DFT results

Within r2SCAN+rVV10, HNMe2 adsorbed on Co(0001), with a full layer of H in fcc hollows (coverage 1.19 per nm², intact) (remark: at best metastable, as a reacted form is lower in r2SCAN+rVV10) is found to have a surface deformation energy of 0.35 eV, an adsorbate preparation energy of 0.01 eV, an interaction energy of the deformed adsorbate and surface of -0.87 eV and a change in nonlocal dispersion energy on adsorption of -0.32 eV. Within r2SCAN+rVV10//rev-vdW-DF2, the step in which adsorbed AlH(CH<sub>3</sub>)<sub>2</sub> and adsorbed RhCl(CO)<sub>2</sub> react to give adsorbed AlH(CH<sub>3</sub>)<sub>2</sub>Cl and adsorbed Rh(CO)<sub>2</sub> on Al/Rh-terminated RhAl(110) (remark: the same calculation in rev-vdW-DF2 missed its lab check; a bond is so stretched that an adsorbate may be little more than its pieces; the barrier may be far too high, as the path may not begin at the reactant's lowest pose) is found to have an activation energy E<sub>a</sub> (reference: reactants adsorbed separately) of 0.44 eV. An In atom (bonded to 4 O; to 5 O without the defect; 2.91 Å from the defect) at an O vacancy (charge 0; the missing O was bonded to 3 In and 1 Zn; nearest metals In at 1.8 Å, Zn at 1.8 Å, In at 2.2 Å, In at 2.9 Å and Zn at 3.7 Å) in amorphous multicomponent oxide with In, Ga and Zn cations in a mole ratio of 1:1:2 was studied in r2SCAN meta-GGA (remark: such values missed their lab check, which had only other elements; a learned potential made the glass), where its ¹¹⁵In quadrupole coupling C_Q (eQV_zz/h) equals -393 MHz and its electric field gradient asymmetry parameter equals 0.62. Within ωB97M-V//r2SCAN+rVV10, 1,2,4-triazole adsorbed on amorphous SiO2 with 4.1 OH per nm² (coverage 0.69 per nm², intact) (remark: the same calculation in r2SCAN+rVV10 missed its lab check; distant slab atoms move, so it may depend on the cell's size; one small patch, and a learned potential made the glass; the surface is metastable, as it has a lower form) is found to have an energy of adsorption, negative when adsorption is favorable of -1.25 eV. Within ωB97M-V/C-PCM//B3LYP-D4, the aqueous cleavage of the Si-F bond of Si(OH)2F-F by acid hydrolysis with H3O⁺ (3 further explicit waters, etchant at 1 mol/L, associative path) (remark: this method missed its lab check; the change with temperature is unreliable; probably too high, as the hydronium must stay beside the bond) is found to have a log₁₀(k<sub>TST</sub>/s⁻¹) per bond (80 °C, [etchant] = 1 M) of -6.1 and a log₁₀(k<sub>TST</sub>/s⁻¹) per bond (160 °C, [etchant] = 1 M) of -4.7. Fe on Zn's site at the coherent twin boundary on (111) in zinc telluride (F-43m) (a rotation twin, charge +1) was studied in r2SCAN meta-GGA, where its local magnetic moment on Fe in the site adjacent to the fault plane equals 3.68 μB and its magnetic moment of Fe far from the fault equals 3.68 μB. Within transition-state theory on r2SCAN+rVV10 (no better than guessing on published processes), the initial uptake of MoCl5 after the inhibitor (tert-butyl)(dimethylamino)dimethylsilane (100 Pa; a layer with a one-molecule gap in each cell wherever it stays) on bare TiN(100) vs. a-SiO<sub>2</sub>, σ(OH) = 4.1 nm⁻² (precursor at 10 Pa) (remark: this method missed its lab check on sticking probabilities; first steps on ideal surfaces, not a film's selectivity; one patch of a glass that a learned potential made; the slab has a lower form; this approach missed its lab check on selectivity) is found to have a log10 of the uptake rate ratio, TiN(100) versus SiO<sub>2</sub>, 250 °C of 5.8. the aqueous conversion of [Ta(C4H4O6)(OH)3(H2O)] (distorted octahedral, singlet, ligand bound by 1 alcohol O and 1 carboxyl O, protonated at alcohol O and carboxyl O) to [Ta(C4H3O6)(OH)2(H2O)] (octahedral, singlet, ligand bound by 1 alcohol O and 2 carboxyl O, protonated at alcohol O) (balanced by liquid water; ligand, in any protonation state: L-tartrate) was studied in r2SCAN-D4/SMD//B3LYP-D4 with no outer waters (remark: not checked against measurements), where its standard free energy change ΔG° at 25 °C equals 38.5 kJ mol⁻¹. The reaction SbH3(g) → SbH2* + H* (dissociative adsorption; SbH2 goes to the Si atom and H to the Ge atom) at the two atoms of one dimer (bare Si and bare Ge) on clean Si(001)-2×1 (2.36 nm² cell) was studied in transition-state theory on r2SCAN+rVV10 (remark: this method missed its lab check on barriers; a lower path may exist), where its log10(k/s⁻¹) from the adsorbed state at 1000 °C equals 10.1. Within RPBE ΔSCF on r2SCAN+rVV10 geometries, a surface Ru atom (bonded to 6 Al and 4 Ru, and to Cl of the adsorbate; 0.1 Å above the adsorbate-free surface's top heavy atom; one of 2 alike) beside intact adsorbed SiMe2Cl2 on bare RuAl(110) (coverage 1.00 per nm²) (remark: its lab check passed, but had no case like this; its calibration, in a metal, may not carry over; at best metastable, as a reacted form is lower) is found to have a Ru 3d5/2 binding energy (referenced to the Fermi level, calibrated to one measured line) of 278.69 eV. Within ωB97M-V/C-PCM//B3LYP-D4, Hf-O bond breaking by HF<sub>2</sub>⁻(aq) in HfO<sub>2</sub> modeled as a Hf(OH)<sub>3</sub>-OHf(OH)<sub>3</sub> cluster (3 further explicit waters, etchant at 1 mol/L, a path on which the metal first binds the new group) (remark: this method missed its lab check; the metal has fewer neighbors than in many solids, so may react far more easily than its film; the metal may hold too few waters; ωB97M-V's barriers on metals are below measured ones; forms with a further bridge, which can be much lower, were left out) is found to have a Gibbs free energy barrier at 25 °C (largest rise from the reactants or any preceding minimum) of 54.0 kJ mol⁻¹ and a log₁₀(k<sub>TST</sub>/s⁻¹) per bond (25 °C, [etchant] = 1 M) of 3.3. Within LAK on r2SCAN geometries, a Ga atom (bonded to 4 O; 2.77 Å from the defect) at an O vacancy holding two H (charge 0; as two H on metals; the missing O was bonded to 2 In and 1 Ga; nearest metals In at 1.8 Å, Ga at 2.1 Å, In at 2.4 Å, Ga at 3.1 Å and Zn at 3.4 Å) in amorphous multicomponent oxide with In, Ga and Zn cations in a mole ratio of 3:1:2 (remark: such values missed their lab check; a learned potential made the glass; includes a lasting rearrangement of the glass) is found to have a ⁷¹Ga C_Q of 19.0 MHz. An O atom (bonded to 3 In at 2.10 to 2.15 Å) in non-crystalline In-Zn oxide of metal composition In:Zn = 5:1 (defect-free, quenched sample 1) was studied in r2SCAN meta-GGA (remark: such values missed their lab check; a learned potential made the glass), where its ¹⁷O quadrupolar coupling constant C_Q equals 5.38 MHz and its electric field gradient asymmetry parameter equals 0.35. Within LAK on r2SCAN geometries, an O atom (bonded to 2 In and 2 Zn; 2.95 Å from the defect) at an O vacancy holding one H (charge -1; as H on metal; the missing O was bonded to 3 In; nearest metals In at 2.0 Å, In at 2.2 Å, In at 2.3 Å, Ga at 3.2 Å and Zn at 3.6 Å) in amorphous InGaZnO4 of low density (4.75 g/cm³) (remark: such values missed their lab check; a learned potential made the glass; it may ionize in a larger cell; metals trap two of the electrons, and in HSE06 such forms are almost never as stable as charge +1; the sign means little, as η is near 1) is found to have a ¹⁷O quadrupolar coupling constant C_Q of -2.09 MHz. Within B2GP-PLYP-D3(BJ)//ωB97X-D3(BJ), the dissociative attachment process e + SiCl<sub>3</sub>(OCH<sub>2</sub>CF<sub>3</sub>) → Cl⁻ + SiCl<sub>2</sub>(OCH<sub>2</sub>CF<sub>3</sub>) in the gas phase (remark: not checked against measurements) is found to have a minimum energy thermochemically required for the reaction at 0 K of 1.20 eV. Within r2SCAN with HSE06 band edges, interstitial O in boron nitride (F-43m) (in the growth that favours it most, with chemical potentials relative to the elements of -3.17 eV for O) (remark: a lower state may be missing; not checked against measurements) is found to have an E<sub>form</sub> at the VBM (q = +1) of 8.12 eV, an E<sub>form</sub> at the VBM (q = 0) of 9.73 eV, an E<sub>form</sub> at the VBM (q = -2) of 20.98 eV and a formation energy ΔE<sub>f</sub> with the Fermi level at the center of the bandgap of 9.73 eV.